Task: estimate the MS2 result for PtRh₂Ti₄ [R-3m, no. 166] (remark: doubtful: it includes the strain energy of another functional's geometry).
Answer: enthalpy of formation -0.59 eV atom⁻¹

Task: estimate the optPBE-vdW result for AgAuZnGeTe4 [P2] (2 + 2 superlattice).
Answer: enthalpy of formation -0.13 eV atom⁻¹

Task: estimate the DFT-r2SCAN result for Hg₄Mg₂S₄SeTe [Cm, no. 8].
Answer: enthalpy of formation -0.60 eV atom⁻¹

Q: What does DFT-HSE06 give for Ba₂Ca₂CdMg₃ [Cmm2, no. 35] (2/2 superlattice)?
A: The enthalpy of formation is -0.10 eV atom⁻¹.